{"formula": "a-Ge39P5Te56", "xc": "r2SCAN+rVV10", "remark": "a learned potential made the glass", "harmonic heat capacity (500 K) [J/(g K)]": 0.243, "harmonic heat capacity (600 K) [J/(g K)]": 0.244}